| Compound | Space group | Case | Theory | Remark | Result |
|---|---|---|---|---|---|
| Sn2BiSbSe6 | R3 | - | r2SCAN0 | - | onset of strong absorption (10 per μm) 1.972 eV; reflectance at 589 nm 34.54 %; refractive index at 589 nm 3.759; extinction coefficient at 589 nm 0.569; refractive index at 193 nm 1.433; extinction coefficient at 193 nm 2.551 |
| Ba2LaHfO6 | C2/m | neutral Hf interstitial, 30-atom cell | r2SCAN | - | largest shift of a host atom 1.113 Å |
| Mo3S3Br | R-3 | - | MS0 | - | density of states within about 0.4 eV of the Fermi level 0.539 states/eV per atom |
| SnGeSTe | Pm | free-standing 2D crystal, layer count 1 | HSE06 | doubtful | ionization energy 4.9 eV |
| Hf3GeN2 | P63/mmc | antimony at the germanium position, x_Sb = 16.7% | r2SCAN | - | density of states within about 0.4 eV of the Fermi level 0.298 states/eV per atom |
| D019 Ti3Sn | P63/mmc | Cu substituting for Sn, 1 in 6 | PET-OMAD-S (machine-learned potential) | - | substitution energy 1.8 eV |
| BaNiGe2 (10-10) | R-3m | 11.7 Å slab | PBEsol | - | work function 3.4 eV |
| Ni3Ga2Al | P4/mmm | (110) surface, 8.1 Å film | HSE06 | - | density of states within about 0.2 eV of the Fermi level 0.346 states/eV per atom |